Calculated properties

monoclinic HfO$_{2}$, S–H defect pair (S$_\text{O}$–H$_\text{i}$), charge state +1, 3-fold coordinated O site, C1 symmetry / RPBE at r2SCAN's lattice / bond length r(H–O) in the defect centre: 0.979 Å / H...O separation between the hydrogen of the defect and the closest acceptor it points towards: 1.91 Å
ZnGaInO$_{4}$ (P2/m), vacancy–H defect pair (V$_\text{In}$–H$_\text{i}$), ordered rows of Ga and Zn, defect charge -2, Cs point symmetry / PBEsol at r2SCAN's lattice / bond length r(H–O) in the defect centre: 0.989 Å